Simulation summary

1. Cu3In [I4/mmm], Au_Cu defect (site 2 of 2), 1 in 24: PBEsol N(E) within ~0.4 eV of E_F 0.276 states/eV per atom